Calculated properties

r²SCAN+U and HSE06 run on BiNiTaO6 [P42nm] finished: elastic constant C11 = 220 GPa, elastic constant C12 = 149 GPa, elastic constant C13 = 129 GPa, elastic constant C33 = 361 GPa, elastic constant C44 = 73.7 GPa, elastic constant C66 = 170 GPa